Computed values

amorphous form of InGaZnO$_{4}$, O atom (bonded to 2 In, 1 Ga and 1 Zn; 3.54 Å from the defect) at interstitial H (charge -1; as a hydroxyl; nearest metals Zn at 2.5 Å, Zn at 2.5 Å, Ga at 2.7 Å, In at 2.9 Å and Ga at 3.0 Å) / r²SCAN (remark: not checked against measurements; a learned potential made the glass; it may ionize in a larger cell; metals trap two of the electrons, and in HSE06 such forms are almost never as stable as charge +1; without the cell's charged background, about 0.2 eV higher per unit of positive charge; with the core hole its sign may differ) / initial-state O 1s core-level binding energy shift relative to the O average in the defect-free film: 0.10 eV / initial-state ΔBE(O 1s) vs. the same atom without the defect: -0.11 eV